Relaxed structures from a DFT study of the aqueous cleavage of the Si-O bond of Si(OH)3-OAs(OH)2 (a cluster model of arsenic-doped oxide) by H2PO4⁻; 3 further explicit waters

They can include metastable forms and fragments. Learned potentials proposed many of the starting structures.

The reactants' complex (1 As, 13 H, 13 O, 1 P and 1 Si atoms, charge -1, singlet), relaxed in B3LYP-D4 in a continuum of water:
29
pbc="F F F"
O -1.083 -1.297 -0.821
As -0.205 -0.636 -2.265
O -0.192 1.108 -1.824
O 1.498 -1.055 -1.772
Si 2.599 -0.947 -0.579
O 2.015 -1.627 0.803
O 3.909 -1.742 -1.158
O 3.027 0.582 -0.21
O 0.89 0.053 2.55
P 0.016 1.18 1.836
O -1.277 0.345 1.371
O -0.355 2.213 2.845
O 0.738 1.657 0.585
O 0.142 -3.454 0.33
O -3.348 1.733 0.623
O -2.655 2.305 -1.932
H -1.089 -0.686 -0.04
H 0.13 1.307 -0.89
H 1.369 -2.384 0.7
H 4.686 -1.832 -0.586
H 2.264 1.117 0.144
H -2.076 0.915 1.111
H 1.318 -0.598 1.924
H -0.354 -3.735 1.113
H -0.424 -2.771 -0.108
H -3.427 2.57 1.107
H -3.152 1.988 -0.318
H -3.195 1.827 -2.579
H -1.77 1.863 -1.959

The products' complex (1 As, 13 H, 13 O, 1 P and 1 Si atoms, charge -1, singlet), relaxed in B3LYP-D4 in a continuum of water:
29
pbc="F F F"
O 1.512 2.071 -1.326
As 0.378 2.359 -2.72
O -1.148 1.755 -2.015
O 0.675 0.77 -3.617
Si 0.47 -1.569 -0.728
O -1.083 -1.867 -1.114
O 1.333 -1.328 -2.076
O 1.197 -2.778 0.078
O 0.55 -0.178 0.195
P -0.365 0.532 1.323
O 0.689 1.349 2.176
O -1.324 1.448 0.619
O -0.945 -0.534 2.216
O 1.469 3.55 0.965
O -2.775 -2.105 0.977
O 0.462 -2.806 2.663
H 1.312 1.232 -0.856
H -1.147 1.653 -1.017
H -1.759 -1.987 -0.394
H 1.086 -0.573 -2.674
H 0.963 -2.884 1.041
H 0.984 2.218 1.754
H 1.322 0.916 -4.328
H 1.479 3.165 0.054
H 0.758 4.21 0.955
H -2.228 -1.498 1.536
H -3.613 -1.638 0.838
H -0.175 -3.508 2.869
H -0.077 -1.975 2.608

An intermediate (1 As, 13 H, 13 O, 1 P and 1 Si atoms, charge -1, singlet), relaxed in B3LYP-D4 in a continuum of water:
29
pbc="F F F"
O 0.269 -4.266 -0.423
As 1.998 -3.716 -0.394
O 1.939 -3.004 -2.117
O 1.768 -2.192 0.467
Si 0.544 -0.917 0.358
O -0.671 -2.004 0.76
O 0.826 -0.621 -1.272
O 1.362 -0.049 1.555
O -0.611 0.492 0.307
P -2.076 0.818 0.632
O -2.051 1.918 1.772
O -2.892 -0.383 0.986
O -2.722 1.555 -0.598
O 0.038 1.545 3.29
O -1.198 3.304 -1.733
O 1.06 1.908 -2.197
H -0.284 -3.554 -0.012
H 2.828 -3.063 -2.508
H -1.575 -1.625 0.836
H 1.365 -1.316 -1.707
H 2.141 -0.523 1.882
H -1.281 1.797 2.422
H -0.155 1.023 4.084
H 1.287 1.849 -3.137
H 0.563 0.941 2.699
H -2.139 2.277 -1.024
H -0.958 4.023 -1.128
H 0.972 0.968 -1.888
H -0.349 2.813 -1.91

An intermediate (1 As, 13 H, 13 O, 1 P and 1 Si atoms, charge -1, singlet), relaxed in B3LYP-D4 in a continuum of water:
29
pbc="F F F"
O -1.807 -1.214 -1.353
As -0.943 -2.658 -0.695
O 0.411 -2.776 -1.847
O 0.071 -1.769 0.633
Si 1.265 -0.122 0.588
O 1.635 -0.656 -0.949
O 2.078 -0.783 1.864
O -0.08 0.805 0.872
O 1.857 1.901 -1.863
P 2.142 2.487 -0.489
O 0.809 3.235 0.043
O 3.282 3.443 -0.372
O 2.302 1.276 0.524
O -0.622 0.934 -2.562
O -1.554 -1.803 2.739
O -2.708 -0.061 0.953
H -1.25 -0.491 -1.758
H 0.999 -1.982 -1.696
H 1.906 0.099 -1.521
H 1.811 -1.677 2.119
H -0.989 0.435 0.913
H 0.179 2.548 0.371
H -0.455 -1.833 1.486
H 0.249 1.326 -2.296
H -1.261 1.654 -2.452
H -1.202 -1.345 3.518
H -2.13 -1.145 2.289
H -3.389 0.624 0.888
H -2.606 -0.45 0.051
